When BaPtZr in P4/nmm is calculated with r2SCAN, the absorption cross section per particle volume (C<sub>abs</sub>/V) for a small sphere immersed in water, 400 to 700 nm is 19 μm²/μm³ and the absorption cross section per particle volume (C<sub>abs</sub>/V) for a small sphere immersed in water, 700 to 1350 nm is 7.1 μm²/μm³. We ran r2SCAN on PdSb<sub>2</sub>SrZn in P4/nmm and found that its absorption cross section per particle volume (C<sub>abs</sub>/V) for a small sphere immersed in water, 400 to 700 nm is 13 μm²/μm³ and its absorption cross section per particle volume (C<sub>abs</sub>/V) for a small sphere immersed in water, 700 to 1350 nm is 8.2 μm²/μm³. When SrYSe2 in R-3m is calculated with r2SCAN+rVV10, the absorption cross section per particle volume (C<sub>abs</sub>/V) for a small sphere immersed in water, 400 to 700 nm is 11 μm²/μm³ and the absorption cross section per particle volume (C<sub>abs</sub>/V) for a small sphere immersed in water, 700 to 1350 nm is 34 μm²/μm³. When TiW in Fd-3m is calculated with r2SCAN, the absorption cross section per particle volume (C<sub>abs</sub>/V) for a small sphere immersed in water, 400 to 700 nm is 13 μm²/μm³ and the absorption cross section per particle volume (C<sub>abs</sub>/V) for a small sphere immersed in water, 700 to 1350 nm is 6.0 μm²/μm³.